* pristine GaAs(110), etch step (*As)2(*AsH)GaF → the surface without it + GaF(g) (GaF leaving; once the site has reacted with 1 HF), A_cell = 1.35 nm²: r2SCAN+rVV10 (remark: its k-points omit Γ, so the gap may be too wide) highest occupied level of the slab relative to the vacuum level before reaction -5.75 eV, pre-reaction lowest unoccupied energy level of the slab with respect to vacuum -4.04 eV, slab HOMO energy vs. vacuum after reaction, with any gas-phase product removed -5.48 eV, position of the slab's lowest empty electronic level after the step and loss of any gaseous product (vacuum level set to zero) -4.13 eV
* ruthenium monosilicide [Pm-3m], Ge at the Ru position, element-rich limits at μ_i = μ_i(pure element) or where a vacancy formation energy reaches zero, other compounds neglected: DFT-r2SCAN (remark: not checked against measurements; may not be converged with the cell's size) dissolution energy of Ge from bulk Ge (Ru-rich) 4.33 eV, dissolution energy of Ge from bulk Ge (Si-rich) 4.06 eV
* P21/c Hf0.5Zr0.5O2 with 12.5% of the cations replaced by Sc, charge-balanced by O vacancies at 3.12% site concentration, polar-phase (001) in-plane lattice, ε_∥ = 0%, this phase in its lowest-energy epitaxial orientation, single quasirandom Hf14Zr14Sc4O62 supercell: DFT (LDA) (remark: not checked against measurements) energy relative to the polar o-phase (Pca2_1) film -26.9 meV per formula unit
* the reaction 2 NiCp(NO)(g) + SiCl4(g) + 8 H2(g) → Ni2Si(s) + 2 CpH(g) + 4 HCl(g) + 2 NH3(g) + 2 H2O(g): CCSD(T) with measured sublimation enthalpies and rev-vdW-DF2's formation energy of the solid change in enthalpy on reaction, ΔH, at 298 K -5.01 eV